atomically adsorbed nitrogen on bare α-Al<sub>2</sub>O<sub>3</sub>(1-102), coverage 0.82 per nm²; r²SCAN+rVV10; E<sub>def</sub>(surface) 0.75 eV; adsorbate-surface interaction energy E<sub>int</sub> at the adsorbed geometry -1.59 eV; nonlocal vdW term of the adsorption energy -0.09 eV; ZPE change on adsorption 0.08 eV; largest harmonic wavenumber of the adsorbed species 911 1/cm
hydrolysis of the silicon-oxygen (Si-O) bond of the SiO<sub>2</sub> model cluster Si(OSiH<sub>3</sub>)<sub>2</sub>F-OSiH<sub>3</sub> in water, promoted by ethanoic acid, 3 further explicit waters, etchant at 1 mol/L, associative path; PBE0-D3(BJ)/SMD//B3LYP-D4 (remark: this method missed its lab check); reactant-complex free energy at 25 °C, referenced to the free reactants 32.0 kJ/mol; free energy of the Si–O bond-forming transition state TS1 relative to the isolated reactants at 25 °C 54.4 kJ/mol; Gibbs free energy change for forming the intermediate adduct from the separated reactants at 25 °C 43.0 kJ/mol; free energy at 25 °C of the transition state TS2 for Si–O cleavage with 2-fold H transfer relative to the reactants at infinite separation 61.8 kJ/mol; G(product complex) − G(separated reactants) at 25 °C 32.0 kJ/mol
wurtzite AlN in P63mc, C on N's site next to Mg on Al's site, charge 0, spin 1, about Cs symmetry, nucleus: C with 3 Al at 1.95 to 2.03 Å and 1 Mg at 2.24 Å, part of the defect and with the most spin; DFT-HSE06 (remark: the ground state is unsure); ¹³C isotropic hyperfine parameter a<sub>iso</sub> 19.6 MHz; ¹³C anisotropic hyperfine parameter b (A∥ = a + 2b) -30.7 MHz; site spin magnetisation (Voronoi-cell integration) 1.313 electrons; atomic s spin population ρ<sub>s</sub> (PAW sphere) 0.029 electrons; p-orbital spin population in the atom's PAW sphere 0.677 electrons
amorphous InGaZnO<sub>4</sub> slab bearing 6.9 OH per square nanometer of surface, band of the antisymmetric C-H stretch of CH3 bonded to C (mixed with the antisymmetric C-H stretch of CH2 bonded to C and Zn; 3 modes per cell) at the reacting site before the step O-H* + O-ZnEt* → (O)2Zn* + C2H6 (earlier: ZnEt2 binds at O-H and loses Et as C2H6), 1.2 nm² cell; r²SCAN+rVV10 (remark: such values missed their lab check in r2SCAN+rVV10; one small patch, and a learned potential made the glass); harmonic vibrational frequency of the band's lowest mode 3053 1/cm; highest harmonic frequency in the band 3076 1/cm; ν̃_harm (E ⊥ surface) 3053 1/cm; IR frequency in the harmonic approximation, with the E-field along the surface 3075 1/cm